compound	symmetry	case	theory	remark	result
Y2Sc2InN5	I4/mmm	-2.4% biaxial strain in the (001) plane, other dimensions held	PET-OMAD-S (machine-learned potential)	-	strain energy Es 20.45 meV/atom; mean in-plane stress (negative in compression) -11.49 GPa
LiCdPtSn	F-43m	-	DFT-LDA	without LO-TO splitting	highest optical phonon frequency at Γ 320 1/cm
GaAlAsSb	P3m1	-0.8% uniaxial strain along [0001]	DFT-LDA	-	strain energy Es 0.619 meV/atom; uniaxial stress (tension positive) -1.008 GPa
H4AlNF4	I4/mcm	-	PBE0	-	calculated band gap 9.6 eV
Sc2Ge2Te5	P-3m1	-	PBEsol0	-	calculated band gap 1.7 eV
K2PbWF12	Cmmm	-	DFT-LDA	-	E_f -2.7 eV/atom
HfZrNb2O8	Pm	-	DFT (PBE)	-	atomic volume 11 Å³ per atom
NaLiSb2F12	R-3m	-	HSE06@PBE	-	calculated lowest direct band-gap energy E_dir 7.390 eV
bcc In	-	-	DFT (PBEsol)	-	electronic DOS in a window of about ±0.2 eV centered on the Fermi energy 0.457 states/eV per atom; average Fermi velocity 15.26 10⁵ m/s; second-order elastic constant C11 41.71 GPa; second-order elastic constant C12 44.32 GPa; second-order elastic constant C44 11.06 GPa
Co2BO3F	Pnma	-	PBE+U	-	lattice parameter along the a axis 9.519 Å; cell parameter along the b axis 3.183 Å; c-axis length 9.513 Å
SnGeSi2O8	Cmmm	+1.6% biaxial strain in the (001) plane, other dimensions held	SCAN	-	calculated lowest direct band-gap energy E_dir 2.436 eV
rock-salt LaBi	-	-	DFT (PBE)	-	atomic volume 37 Å³ per atom